r²SCAN predicts that Sc2Pd3Au2 (C2/m) has a heat of formation of -0.8 eV atom⁻¹.
r²SCAN predicts that tetragonal Nb₅W₄ (I4/mmm) has a PDOS(EF) of niobium 4d orbitals per eV per atom of Nb of 0.64 and a PDOS(EF) of tungsten 5d orbitals per eV per atom of W of 0.51.
r²SCAN gives cubic Gd₂AgHg (Fm3̄m) an absorption cross section per particle volume (C_abs/V) for a small sphere immersed in water, 400 to 700 nm of 23 μm²/μm³ and an absorption cross section per particle volume (C_abs/V) for a small sphere immersed in water, 700 to 1350 nm of 7.7 μm²/μm³.
r²SCAN+U predicts that Li2CdMnF6 (R3) has an effective density of states in the valence band at 300 K of 2.5e+21 cm⁻³, a separation of the two highest valence bands in the VBM spin channel of 0.00 eV and a separation of the valence-band edges of the two spin channels of 2.35 eV.
r²SCAN gives tetragonal ordered Ta₀.₅Nb₀.₅Mn (P4/mmm) a plasma frequency of 4.84 eV, an rms Fermi velocity ⟨v_F²⟩^(1/2) of 7.05 ×10⁵ m/s, a ρ0λ product of 15.2 ×10⁻¹⁶ Ω m², a ħω_p,min of 4.81 eV, a maximum Drude plasma frequency of 4.89 eV and a ρ × λ (best axis) of 14.9 ×10⁻¹⁶ Ω m².
r²SCAN predicts that orthorhombic SrAg₅Sn₇ (Imm2) has a ρλ along the worst axis of 22.3 ×10⁻¹⁶ Ω m².
r²SCAN predicts that triclinic K₂GeO₂ (P1̄) has an electron band mass of 1.00 mₑ.
r²SCAN+rVV10 gives orthorhombic Ba₃GeS₅ (Pnma) an energy separation ΔE to the next valence band of 0.00 eV.
r²SCAN+rVV10 gives LiH2SI (Pmma) an E_above_hull of 7 meV/atom, an atomization energy per atom of 2.81 eV atom⁻¹, a D_calc of 2.86 g/cc and a ΔHf (incl. SOC) of -0.639 eV atom⁻¹.
r²SCAN gives orthorhombic Ta₂NiRh₂ (Cmc2₁) an absorption cross section per particle volume (C_abs/V) for a small sphere immersed in water, 400 to 700 nm of 8.0 μm²/μm³ and an absorption cross section per particle volume (C_abs/V) for a small sphere immersed in water, 700 to 1350 nm of 5.4 μm²/μm³.
r²SCAN gives BaCu5Ga7 (Imm2) a PDOS(EF) of barium 5d orbitals per eV per atom of Ba of 0.39, a PDOS(EF) of copper 3d orbitals per eV per atom of Cu of 0.091, a PDOS(EF) of gallium 4s orbitals per eV per atom of Ga of 0.075 and a PDOS(EF) of gallium 4p orbitals per eV per atom of Ga of 0.25.
r²SCAN+U gives trigonal AcUHfO₆ (P3̄1c) a magnitude of the spin contribution to the uranium magnetic moment in the presence of SOC of 0.83 μ_B and a net spin magnetic moment including spin–orbit interaction of 0.94 μB per formula unit.
r²SCAN+rVV10 shifted to the HSE06 gap predicts that Fr2TlAlCl6 (Fm-3m) has a long-wavelength index of refraction of 1.81, an electronic contribution to the dielectric constant of 3.28, a RI at 589 nm of 1.85, an Abbe coefficient of 32, a direct absorption onset at α = 1 μm⁻¹ of 5.08 eV and a computed offset of the absorption onset above the band gap of 0.46 eV.
r²SCAN predicts that tetragonal TbRu₂P₂ (I4/mmm) has a PDOS(EF) of terbium 5d orbitals per eV per atom of Tb of 0.44, a PDOS(EF) of ruthenium 4d orbitals per eV per atom of Ru of 0.47 and a PDOS(EF) of phosphorus 3p orbitals per eV per atom of P of 0.14.
r²SCAN predicts that orthorhombic VCrB (Cmcm) (remark: With all its spins parallel, the crystal lies 55 meV per spin above this order in r2SCAN, which is far less than in the model. So its spins don't follow the model, and none of these values can be relied on) has a Néel temperature TN of 1560 K, a mean-field ordering temperature of 2530 K, a paramagnetic Curie temperature θp of -3860 K, a total magnon bandwidth W_mag of 919 meV, a maximum magnon velocity v_max of 250 km/s and a lowest spin-wave speed c_min of 130 km/s.
r²SCAN predicts that monoclinic NiRu₂Pt₈ (C2/m) has a density of electronic states at εF of 1.15 per eV per atom.
r²SCAN gives tetragonal Ta₃WMo₄ (P4/mmm) a heat of formation of -0.2 eV atom⁻¹.
r²SCAN+rVV10 predicts that Ba3In2SnBi6 (P-3m1) has a density of electronic states at εF of 0.42 per eV per atom.
r²SCAN gives tetragonal BaSr₂In₂O₆ (I4/mmm) an electron occupation of the 2p subshell per oxygen atom of 5.2 and a barycentre of the filled part of the O 2p band referenced to the valence band edge Ev of -1.59 eV.
r²SCAN gives monoclinic NaTlP₂O₆ (C2/c) an electric field gradient (EFG) Vzz at phosphorus nuclei of -8.81 ×10²¹ V/m² and an EFG asymmetry parameter η at the P site of 0.51.
r²SCAN predicts that monoclinic CaYSc₂Se₄ (P2/m) has a dip position in the reflection spectrum of 480 nm and a reflectivity at the bottom of the spectral dip of 6 %.
r²SCAN gives cubic MgIr (Pm3̄m) a plasma frequency of 8.56 eV, an rms Fermi velocity ⟨v_F²⟩^(1/2) of 7.39 ×10⁵ m/s and a ρ0λ product of 6.13 ×10⁻¹⁶ Ω m².
r²SCAN+U gives rhombohedral Ba₂CaNi₃F₁₂ (R3̄m) an average Bader charge of Ba of 1.74 e, an average Bader charge of Ca of 1.74 e, an average Bader charge of Ni of 1.48 e and an average Bader charge of F of -0.81 e.
r²SCAN+U predicts that trigonal Sr₃Fe₂TiO₉ (P3̄m1) has a volume per atom of 12 Å³/atom.